Computed values

CH3CH2CH3(ads) on the mixed Sc–Si termination of ScSi(010) (unit cell edges c < a < b) was studied in rev-vdW-DF2 (remark: this method missed its lab check on binding energies; the program warned about an electronic state), where its ΔG_ads (harmonic approximation, 200 °C, 10 Pa) equals 0.68 eV, its ΔG_ads (harmonic approximation, 300 °C, 10 Pa) equals 0.91 eV and its ΔG_ads (harmonic approximation, 400 °C, 10 Pa) equals 1.15 eV.
The reaction Ru(cymene)(chd) → Ru(cymene)* + chd* (with further changes of bonds; Ru(cymene)(chd) = (1,3-cyclohexadiene)(p-cymene)ruthenium) on bare C54-TiSi2(001) (1.57 nm² cell, gas at 10 Pa) was studied in transition-state theory on optB88-vdW//r2SCAN+rVV10 (remark: r2SCAN+rVV10 missed its lab check on sticking probabilities; a higher saddle may lie on the way; crowded by its periodic images; its electronic state is in doubt; other bonds change too; the adsorbed molecule has a nearly broken bond; the slab has a lower form; with estimated vibrations), where its log10 of net reaction events per site per second at 150 °C, disregarding competing reactions equals 4.2, its log10 of net reaction events per site per second at 250 °C, disregarding competing reactions equals 4.1, its log10 of net reaction events per site per second at 350 °C, disregarding competing reactions equals 4.1 and its log10 of net reaction events per site per second at 450 °C, disregarding competing reactions equals 4.0.
Within ωB97M-V//r2SCAN+rVV10, the reaction Hf* + 2 B(CH3)3(g) → [2 B in Hf's place, with 2 CH3 adsorbed]* + Hf(CH3)4(g) at a top Hf atom (originally bonded to 6 O) on m-HfO2(-111), clean surface (1.31 nm² surface cell) (remark: not checked against measurements) is found to have a ΔE of the conversion reaction of 3.65 eV.
Within B2GP-PLYP-D3(BJ)//ωB97X-D3(BJ), gaseous TaF2⁻ (triplet, anion of: tantalum difluoride) (remark: the singlet is spin-contaminated, so the true gap is probably about twice this; a ground state's spin is unsure) is found to have a singlet–triplet splitting ΔEST (singlet minus triplet, no ZPE) of 0.21 eV.
Within r2SCAN+rVV10, the reaction Cl* + H* → HCl(g) (recombinative desorption) at the two atoms of one dimer (Ge-Cl and Ge-H) on clean Ge(001)-(2×1) apart from the reaction site (2.56 nm² surface cell) is found to have a TS distance between the Cl and H atoms that become bonded of 1.41 angstrom, a transition-state interatomic distance of the Ge–H bond broken in the reaction of 2.07 angstrom, a transition-state interatomic distance of the Ge–Cl bond broken in the reaction of 2.63 angstrom and a lower bound on the imaginary mode frequency at the first-order saddle point of 111 cm^-1.
gaseous Sn(iPr)(NMe2)2 (name: bis(dimethylamido)(isopropyl)tin) was studied in binary-encounter-Bethe (BEB) theory on Hartree-Fock orbitals with an ωB97M-V threshold (remark: not checked against measurements), where its total ionisation cross section σ_ion for 50 eV electrons equals 26.3 Å², its total ionisation cross section σ_ion for 70 eV electrons equals 27.7 Å², its total ionisation cross section σ_ion for 100 eV electrons equals 26.8 Å², its total ionisation cross section σ_ion for 200 eV electrons equals 21.1 Å², its total ionisation cross section σ_ion for 500 eV electrons equals 12.3 Å² and its total ionisation cross section σ_ion for 1000 eV electrons equals 7.40 Å².
the intermediate in the aqueous cleavage of the Si-O bond of SiH(SiH3)2-OH (a cluster model of silicon) by HF (3 further explicit waters, etchant at 1 mol/L, associative path; at this point: adduct) was studied in B3LYP-D4/C-PCM, where its Si–O_LG distance (LG: leaving group) equals 1.911 angstrom, its Si-F bond length (entering group) equals 1.781 angstrom and its angle θ between the newly formed bond and the bond to the leaving group (LG) equals 175 deg.
Pd_W defect in a free-standing 2H-WS2 monolayer was studied in r2SCAN+rVV10 (remark: a lower bound, as the guest's own compounds aren't counted; not checked against measurements), where its formation energy at q = 0 under tungsten-rich conditions with face-centered cubic palladium as the Pd source equals 4.93 eV and its formation energy at q = 0 under sulfur-rich conditions with face-centered cubic palladium as the Pd source equals 2.38 eV.
Within RPBE//rev-vdW-DF2, the reaction Al(CH3CH(CH2)CH3)2(Cp)* → Al(CH3CH(CH2)CH3)2* + (Cp)* on Al-terminated Al3Ta(110) (remark: this method puts whole depositions too far uphill) is found to have a reaction energy with each species adsorbed separately of -0.86 eV.
Within DFT-r2SCAN, an O atom (bonded to 1 In and 2 Zn; 3.82 Å from the defect) at interstitial H (charge +1; as a hydroxyl; nearest metals Zn at 2.4 Å, Zn at 2.6 Å, Zn at 2.6 Å, Zn at 2.6 Å and Zn at 2.7 Å) in a-InZnO (In:Zn = 1:2) (remark: not checked against measurements; a learned potential made the glass; the structure isn't a minimum in HSE06; without the cell's charged background, about 0.2 eV higher per unit of positive charge; with the core hole its sign may differ) is found to have an initial-state O 1s core-level binding energy shift relative to the O average in the defect-free film of -0.07 eV and an initial-state O 1s core-level shift (CLS) from the same atom's binding energy in the pristine structure of -0.13 eV.
the reaction [AlH(CH3)2]3(g) + RuO4(g) → RuAl(s) + 2 Al(CH3)3(g) + 5/4 O2(g) + 3/2 H2O(g) was studied in r2SCAN+rVV10//rev-vdW-DF2 (remark: this method missed its lab check, putting depositions too far uphill), where its reaction energy (electronic) equals -0.98 eV, its reaction Gibbs energy at 200 °C with all gaseous species at partial pressures of 1 bar equals -2.88 eV, its reaction Gibbs energy at 300 °C with all gaseous species at partial pressures of 1 bar equals -3.30 eV and its reaction Gibbs energy at 400 °C with all gaseous species at partial pressures of 1 bar equals -3.71 eV.
the reaction Ru(CH2CHCH2)(CH2CHCH)(cod)* → Ru(CH2CHCH2)(cod)* + CH2CHCH* on Ru(0001) (cod: 1,5-cyclooctadiene) was studied in harmonic transition-state theory on RPBE//rev-vdW-DF2, where its log10 k_fwd (s⁻¹) at 200 °C equals 8.5, its log10 k_fwd (s⁻¹) at 300 °C equals 9.4, its log10 k_fwd (s⁻¹) at 400 °C equals 10.1 and its base-10 logarithm of the per-site reverse rate constant in s⁻¹ at 300 °C and unit coverages equals 6.0.